We ran Boltzmann equation in r2SCAN+rVV10 on cubic Cs$_{2}$PdCl$_{6}$ in Fm$\bar{3}$m and found that its relative coherence contribution to the lattice thermal conductivity at 300 K (BTE, r2SCAN) is 8.83 %, its highest-to-lowest directional ratio of lattice thermal conductivity κ$_{l}$ at 300 K obtained by solving the BTE with r2SCAN force constants is 1.00, its lowest principal lattice thermal conductivity at 300 K from the phonon Boltzmann equation with r2SCAN force constants is 1.09 W/m·K, its ⟨Γ/ω⟩ (phonon BTE, r2SCAN, 300 K) is 4.63 % and its average lattice thermal conductivity at 300 K (r2SCAN+rVV10) is 1.1 W/m·K.